Q: What does ωB97X-D3(BJ) give for the transition structure for formation of WH$_3$Cl$_3$ and SiH$_3$Cl via gas-phase ligand exchange of WH$_2$Cl$_4$ with SiH$_4$ (singlet pathway)?
A: The forming Si–Cl bond length is 2.62 Å and the Mayer bond order of the developing silicon–chlorine bond is 0.34.

Task: estimate the r²SCAN result for an additional gallium atom in the amorphous Ta$_{39}$Al$_{14}$N$_{47}$ matrix (geometry-optimized from the largest cavities, site average) (remark: a learned potential made the glass).
Answer: Bader charge of Ga at its equilibrium site 0.14 e, volume of the Bader basin of Ga at its resting site 14.1 Å3, magnetic moment of Ga at rest 0 μB and equilibrium distance between Ga and the closest atom 2.05 Å

Task: estimate the HSE result for a tungsten dopant on a gallium site in GaAs (most stable geometry for each charge state).
Answer: formation energy change ΔE$_{form}$ at the VBM for defect charge -1 and a -1.5% hydrostatic change in cell volume 18 meV and ΔE$_f$ at -2% biaxial strain in the (001) plane, lowest-energy defect orientation, q = -1, E$_F$ = E$_{VBM}$ -63 meV

Q: What does HSE give for an extra carbon atom in an interstitial position near the SiO$_2$/SiC(11-20) boundary (4H polytype) (in SiO$_2$ (amorphous), d = 4.6 Å from interface 2, bonded neighbours 1 O + 1 Si and 1 O + 2 Si in charge states +2 and -2, respectively) (remark: one site in one model; includes a wider rearrangement of the stack; its rebonding leaves an atom further out short of a bond; not converged with the cell's size; this method missed its lab check; includes rebonding)?
A: The ΔQ (+2/0) is 10.2 amu^½ Å.

Task: estimate the harmonic transition-state theory on r2SCAN+rVV10//rev-vdW-DF2 result for the reaction Rh(hfac)(CO)2* → Rh(CO)2* + hfac* on Rh(111) precovered with 11.4 Al per nm² (1.57 nm² cell, hfac: hexafluoroacetylacetonate) (remark: the same calculation in rev-vdW-DF2 missed its lab check on clean surfaces' barriers; the surface itself rearranges; it may split as it lands; the layer has a lower arrangement that the search missed; the search may have missed a lower arrangement of the layer; the slab's lower magnetic state isn't used; may be too fast, as any rise to the separated fragments isn't counted).
Answer: lg(k$_{fwd}$/s⁻¹) at 200 °C 7.7, lg(k$_{fwd}$/s⁻¹) at 300 °C 8.6 and lg(k$_{fwd}$/s⁻¹) at 400 °C 9.3

Q: What does r2SCAN on HSE06 geometries give for a gallium dopant on a hafnium site paired with a vacancy on the oxygen sublattice in ordered Hf$_{0.5}$Zr$_{0.5}$O$_2$ (Pc, No. 7) (polar orthorhombic phase, Hf and Zr in alternate (001) planes, charge 0, spin 1/2, on the O site with 2 Hf and 1 Zr at a mean 2.11 Å, about C1 symmetry, nucleus: Hf with 6 O at 2.00 to 2.23 Å, 3.97 Å from the atom with the most spin) (remark: this charge is never the stable one)?
A: The ∫(ρ↑ − ρ↓) dV over the atom's Voronoi cell is 0.049 electrons.

Q: What does G0W0@ωB97X-D3(BJ)//ωB97X-D3(BJ) give for gaseous TeH(iPr) (name: hydrido(isopropyl)tellurium) (remark: not checked against measurements)?
A: The ionization energy of occupied level 2, counted from the highest, degenerate levels grouped is 10.2 eV, the ionization energy of occupied level 3, counted from the highest, degenerate levels grouped is 11.9 eV, the ionization energy of occupied level 4, counted from the highest, degenerate levels grouped is 12.7 eV, the ionization energy of occupied level 5, counted from the highest, degenerate levels grouped is 12.7 eV, the ionization energy of occupied level 6, counted from the highest, degenerate levels grouped is 14.1 eV and the ionization energy of occupied level 7, counted from the highest, degenerate levels grouped is 14.6 eV.

Q: What does LAK on r2SCAN geometries give for a Ga atom (bonded to 4 O; 3.70 Å from the defect) at an O vacancy (charge +2; the missing O was bonded to 1 In, 1 Ga and 2 Zn; nearest metals Ga at 1.9 Å, Zn at 2.3 Å, Zn at 2.3 Å, In at 2.8 Å and Zn at 3.4 Å) in amorphous mixed oxide of indium, gallium and zinc in the atomic proportions 1:3:2 (remark: such values missed their lab check; a learned potential made the glass)?
A: The C_Q (e²qQ/h) of ⁷¹Ga is 23.5 MHz.